DFT results

CuAcTeO6 (space group P312) by PBEsol → atomic volume 13.8 Å^3/atom
ordered In0.625Ga0.375Sb (space group P1), neutral Sb vacancy (site 8 of 8), 32 atoms/cell by HSE06 → calculated E_LUMO − E_HOMO 0.000 eV
Al3Pt2, slab model of the (11-20) surface, approximately 8 Å thick by HLE17 → density of states N(E) averaged over approximately EF ± 0.2 eV 0.282 states/eV per atom
HfTi3C2N2 (space group R3m), (11-20) surface, 7.7 Å film by HSE06 → density of states N(E) averaged over approximately EF ± 0.2 eV 0.255 states/eV per atom
Bi2IrZr6 (space group P-62m) by r²SCAN → calculated band gap 0.00 eV
Ga2Ru4ScHf5 (space group I4/mmm) by PET-OMAD-S (machine-learned potential) → formation enthalpy -0.62 eV/atom
Zr6PtPd (space group Pm-3), neutral Zr-on-Pt antisite, 32-atom cell, from the pure elements by MS0 (remark: doubtful: it includes the strain energy of another functional's geometry) → formation enthalpy 3.30 eV
PdK2S2 (1 0 0) (space group Immm), slab thickness = 9.0 Å by MACE-MPA-0 (machine-learned potential) → surface energy γ 0.70 J m⁻²
RuWV (space group P4/nmm) by r²SCAN → atomic volume 14.4 Å^3/atom
ilmenite-type zinc metasilicate, Te-on-Si substitution, 1/8 substitution by DD-r2SCANH → calculated maximum gap around the Fermi energy 4.901 eV, calculated E_LUMO − E_HOMO 4.901 eV
ordered CuS0.5Te0.5 (1 1 0) (space group I-42d), slab thickness = 7.7 Å by r2SCAN+D4 → WF 5.42 eV
InAl3B2P6 (space group P3m1), Si substituting for Al (site 1 of 3), 1 in 9 by vdW-DF2 → substitution energy 2.11 eV
AsP (space group P21/m) by rVV10 → atomic volume 23.7 Å^3/atom
WTiN2 (11-20) (space group P3m1), slab thickness = 4.6 Å by HSE06 (remark: doubtful) → calculated Eg (direct) 0.327 eV
orthorhombic-I ZrO2 (space group Pbca), (010) surface, 5.0 Å film by HSE06 → electron affinity 3.01 eV; vs experiment: ZrO2 (phase not stated): electron affinity 2.4 eV
La4GeSb (1 0 0) (space group P21/m), slab thickness = 12.2 Å by PBEsol → WF 2.51 eV
gamma′-Co3Ta by r2SCAN+rVV10 → density of states N(E) averaged over approximately EF ± 0.4 eV 0.816 states/eV per atom
ScPdGa (space group P-62m), (10-10) surface, 12.6 Å film by PBEsol → WF 3.85 eV
Sr3Ca3As4P2 (space group P-62m), Ge substituting for P, 1 in 6 by HSE06 → largest local spin magnetic moment μ_spin 0.164 μ_B
AlB2-type uranium diboride (10-11), slab thickness = 11.0 Å by PBEsol+SOC → WF 3.33 eV; vs experiment: UB2 (P6/mmm): work function 3.3 eV (extrapolated to 0 K from linear high-temperature dependence)
Mn4WNb (space group F-43m) by PBEsol → unit-cell parameter a 6.670 angstrom
Zr2C (space group P-3m1) by TM → density of states N(E) averaged over approximately EF ± 0.4 eV 0.804 states/eV per atom
CaGe2As2 (space group R-3m), free-standing 2D crystal, 1L by HSE06 → VBM depth below vacuum 4.77 eV
Ni4Fe2AlMgC2 (space group I4/mmm) by PBEsol+DMFT → largest local d moment surviving at long times in the paramagnet 0.593 μ_B, largest equal-time local magnetic moment of any d shell 1.794 μ_B, m*/m_band 1.812
wurtzite cadmium sulfide (space group P63mc), Ni-on-Cd substitution, 1/18 substitution by PBEsol → calculated E_LUMO − E_HOMO 0.000 eV
NiCo3Pd2Fe2Mn4 (space group I4mm) by PBEsol → formation enthalpy 0.03 eV/atom
NaSrRhF6 (space group P312), neutral F vacancy, 27-atom cell, from the pure elements by vdW-DF-C09 (remark: doubtful: it includes the strain energy of another functional's geometry) → formation enthalpy 4.70 eV
InAuSr (1 0 0) (space group Pnma), slab thickness = 3.8 Å by PBEsol → WF 3.37 eV
Ir2TaScCa, slab model of the (100) surface, about 9 Å thick, with copper in place of the outermost iridium by LDA → magnetic moment 0.00 μB/atom
ZrAgKF6 (space group P312), neutral interstitial H atom, 27 atoms/cell by HSEsol → calculated maximum gap around the Fermi energy 3.311 eV, calculated E_LUMO − E_HOMO 1.676 eV, net μ_spin per cell 1 μ_B, largest local spin magnetic moment μ_spin 0.198 μ_B
BeCN2 (1 1 0) (space group I-42d), slab thickness = 5.4 Å by HSE06 → surface energy γ 0.23 J m⁻²
ScTl2SbTe4 (space group P2/m), Hg substituting for Tl (site 1 of 2), 1 in 8 by HSE06 → calculated maximum gap around the Fermi energy 0.435 eV, calculated E_LUMO − E_HOMO 0.000 eV